Simulation summary

* AlTaO4 [P2/c]: r²SCAN+rVV10 crystallographic density D_x 7.55 g/cc, energy relative to competing phases 8 meV/atom, E_coh 7.17 eV/atom [experimental value: AlTaO4 (alumotantite, Pbcn): density 7.47 g/cm³]
* monoclinic gold(III) phosphate [C2/c]: r²SCAN crystallographic density D_x 5.70 g/cc, energy relative to competing phases -123 meV/atom, E_coh 4.46 eV/atom
* Y3Cu3Sb4 [I-43d]: r²SCAN+rVV10 crystallographic density D_x 7.26 g/cc, energy relative to competing phases 1 meV/atom, E_coh 4.51 eV/atom
* Nb3Te2 [I4/mmm], no spin: r²SCAN+rVV10 crystallographic density D_x 7.86 g/cc, E_coh 5.48 eV/atom, electronic DOS g(E_F) 0.509 per eV per atom
* Sr2PbO4 [Pbam]: r²SCAN+rVV10 crystallographic density D_x 6.84 g/cc, energy relative to competing phases -39 meV/atom, E_coh 4.96 eV/atom
* triclinic Ge2Cl3F [P-1]: r²SCAN+rVV10 crystallographic density D_x 2.94 g/cc, energy relative to competing phases 51 meV/atom, E_coh 3.36 eV/atom
* alpha-chromium, NSP calculation: r²SCAN crystallographic density D_x 7.62 g/cc, E_coh 3.21 eV/atom, electronic DOS g(E_F) 0.583 per eV per atom [experimental value: Cr (Im-3m): cohesive energy 395 kJ/mol, or 4.09 eV per atom (0 K); Cr (bcc, Im-3m): density 7.2 g/cm³]
* SrIr4B4 [P42/n]: r²SCAN crystallographic density D_x 12.75 g/cc, energy relative to competing phases -9 meV/atom, E_coh 6.65 eV/atom, electronic DOS g(E_F) 0.51 per eV per atom
* scheelite-type strontium tungstate: r²SCAN+rVV10 crystallographic density D_x 6.43 g/cc, energy relative to competing phases -102 meV/atom, E_coh 6.52 eV/atom [experimental value: density 6.372 g/cm³ (tetragonal, X-ray)]
* monoclinic GaAlP2O8 [C2]: r²SCAN crystallographic density D_x 2.80 g/cc, energy relative to competing phases 8 meV/atom, E_coh 5.55 eV/atom
* tetragonal CoCu2Sr2O2S2 [I4/mmm]: r²SCAN crystallographic density D_x 5.38 g/cc, energy relative to competing phases 65 meV/atom, E_coh 4.64 eV/atom
* tetragonal gallium telluride [I4/mmm]: r²SCAN+rVV10 crystallographic density D_x 6.62 g/cc, energy relative to competing phases 215 meV/atom, E_coh 2.97 eV/atom, electronic DOS g(E_F) 0.28 per eV per atom [experimental value: GaTe (monoclinic, C2/m): density 5.44 g/cm³]